Computed values

At the rev-vdW-DF2 level, the reaction (CH3)2NNH2* → N(CH3)2* + NH2* on Mo(110) precovered with 10.7 CO per nm² (1.12 nm² cell) (remark: this method missed its lab check on clean surfaces' barriers; any barrier to entering the layer is left out) shows an energy of the activated complex relative to the reactant in the gas phase of -0.16 eV.
At the optB88-vdW//rev-vdW-DF2 level, the surface reaction H₂(a) → 2 H(a) on ruthenium (10-15) precovered with 2.4 Me-amd per square nanometre (1.69 nm² cell, Me-amd: N,N'-dimethylacetamidinate) (remark: the same calculation in rev-vdW-DF2 missed its lab check on clean surfaces' barriers; any barrier to entering the layer is left out) shows an energy of the activated complex relative to the reactant in the gas phase of 0.06 eV.
At the RPBE//rev-vdW-DF2 level, the reaction CH3OH* → CH3O* + H* on Ir(211) precovered with 1.8 CH2CHCH2 per nm² (1.09 nm² cell) (remark: any barrier to entering the layer is left out) shows an energy of the activated complex relative to the reactant in the gas phase of 0.46 eV.
At the optB88-vdW//rev-vdW-DF2 level, the reaction Ti(N(CH3)2)4* → Ti(CH3NCH2)(N(CH3)2)3* + H* on Si-terminated C54-TiSi2(111) precovered with 8.8 Si per nm² (1.82 nm² cell) (remark: the same calculation in rev-vdW-DF2 missed its lab check on clean surfaces' barriers; the search may have missed a lower arrangement of the layer) shows an energy of the activated complex relative to the reactant in the gas phase of -0.70 eV.
At the optB88-vdW//rev-vdW-DF2 level, the reaction SiH2Cl2* → SiH2Cl* + Cl* on Si-terminated tetragonal WSi2(112) precovered with 8.0 Cl per nm² (1.24 nm² cell) (remark: the same calculation in rev-vdW-DF2 missed its lab check on clean surfaces' barriers; the layer has a lower arrangement that the search missed; the barrier may be too high, as the path starts above the reactants' lowest state; the surface itself rearranges; counts from the reactant's rearranged layer; the top may be too high, as its layer is in a higher form than the reactant's; may include a further rebuilding of the surface) shows an energy of the activated complex relative to the reactant in the gas phase of 1.79 eV and a transition-state destabilisation relative to the clean surface, both energies referenced to the gas (positive = less stable) of 1.77 eV.
At the rev-vdW-DF2 level, dissociation of adsorbed N₂H₄ into 2 adsorbed NH₂ on Rh(111) at a F precoverage of 11.9 nm⁻² (cell cross-section 1.01 nm^2) (remark: this method missed its lab check on clean surfaces' barriers; any barrier to entering the layer is left out) shows an energy of the activated complex relative to the reactant in the gas phase of -1.10 eV.
According to r²SCAN+rVV10//rev-vdW-DF2, SiH₂I₂* dissociation to SiHI₂* and H* on the Co/Si-terminated CoSi(100) surface at a preadsorbed I coverage of 5.1 nm⁻² (cell cross-section 1.17 nm^2) (remark: the same calculation in rev-vdW-DF2 missed its lab check on clean surfaces' barriers; the layer rearranges into a higher form than its reference, and a lower one may exist; the search may have missed a lower arrangement of the layer; any barrier to entering the layer is left out; the slab's lower magnetic state isn't used) has an energy of the activated complex relative to the reactant in the gas phase of -0.08 eV.
At the RPBE//rev-vdW-DF2 level, the cleavage of adsorbed Si₂H₆ into 2 surface-bound SiH₃ fragments on the Si-terminated (210) facet of HfSi (unit cell with b < c < a) shows an energy of the activated complex relative to the reactant in the gas phase of -0.41 eV.
At the RPBE//rev-vdW-DF2 level, the surface reaction Co(CH₂CHCH₂)(CO)₃_ad → Co(CH₂CHCH)(CO)₃_ad + H_ad on Si-terminated CoSi₂(111) in the presence of 6.1 coadsorbed Co per nm² (cell cross-section 1.49 nm^2) (remark: further bonds break past the saddle) shows an energy of the activated complex relative to the reactant in the gas phase of 0.40 eV.
At the r²SCAN+rVV10//rev-vdW-DF2 level, the reaction Cu(Me-amd)* → Cu* + Me-amd* on Al-terminated θ-CuAl2(001) precovered with 21.9 Cu per nm² (1.46 nm² cell, Me-amd: N,N'-dimethylacetamidinate) (remark: the same calculation in rev-vdW-DF2 missed its lab check on clean surfaces' barriers; the layer has a lower arrangement that the search missed; the barrier may be too high, as the path starts above the reactants' lowest state; the surface itself rearranges; counts from the reactant's rearranged layer; the top may be too high, as its layer is in a higher form than the reactant's; the layer is metastable) shows an energy of the activated complex relative to the reactant in the gas phase of -4.68 eV.
At the RPBE//rev-vdW-DF2 level, the reaction Al(Cp)* → Al* + (Cp)* on Al/Ru-terminated RuAl(110) shows an energy of the activated complex relative to the reactant in the gas phase of -1.24 eV.
According to RPBE//rev-vdW-DF2, Br loss from MoO₂Br₂* to give MoO₂Br* and Br* on the Si-terminated (112) facet of tetragonal-phase MoSi₂ already carrying 7.3 H adatoms per nm² (cell cross-section 1.24 nm^2) (remark: the saddle has no imaginary mode on a rigid slab; the surface itself rearranges; the layer rearranges into a higher form than its reference, and a lower one may exist) has an energy of the activated complex relative to the reactant in the gas phase of -0.06 eV and a transition-state destabilisation relative to the clean surface, both energies referenced to the gas (positive = less stable) of 1.26 eV.
According to rev-vdW-DF2, the elementary step Ti(CH₃)Cl₃* → Ti(CH₂)Cl₃* + H* on Al₃Ti(110) (Al termination) with CH₃ pre-adsorbed at 7.1 per nm² (cell cross-section 1.4 nm^2) (remark: this method missed its lab check on clean surfaces' barriers; the layer has a lower arrangement that the search missed; the layer rearranges into a higher form than its reference, and a lower one may exist; the search may have missed a lower arrangement of the layer; the layer is metastable; a lower path may have been missed) has an energy of the activated complex relative to the reactant in the gas phase of 1.60 eV.
According to r²SCAN+rVV10//rev-vdW-DF2, the elementary step SiH₃CH₃* → SiH₂CH₃* + H* on NbSi₂(10-12) (Si termination) with CH₃ pre-adsorbed at 7.8 per nm² (cell cross-section 1.53 nm^2) (remark: the same calculation in rev-vdW-DF2 missed its lab check on clean surfaces' barriers; the barrier may be far too high, as the path may not begin at the reactant's lowest pose; the surface itself rearranges; the layer rearranges into a higher form than its reference, and a lower one may exist; may include a further rebuilding of the surface; any barrier to entering the layer is left out) has an energy of the activated complex relative to the reactant in the gas phase of 0.03 eV.
According to rev-vdW-DF2, AlI₃* dissociating into AlI₂* and I* on Al/Ni-terminated NiAl (110) precovered with 2.4 1-dimethylamino-2-propoxide per square nanometre (1.64 nm² cell, dmap: 1-dimethylamino-2-propoxide) (remark: this method missed its lab check on clean surfaces' barriers; the layer has a lower arrangement that the search missed; the saddle has no imaginary mode on a rigid slab; any barrier to entering the layer is left out) has an energy of the activated complex relative to the reactant in the gas phase of -1.18 eV.
At the optB88-vdW//rev-vdW-DF2 level, the transfer of one iodine atom from AlI₃* to the surface, leaving AlI₂*, on Al/Ir-terminated IrAl(110) with Ir preadsorbed at an areal density of 15.6 nm⁻² (cell cross-section 1.02 nm^2) (remark: the same calculation in rev-vdW-DF2 missed its lab check on clean surfaces' barriers) shows an energy of the activated complex relative to the reactant in the gas phase of -3.29 eV.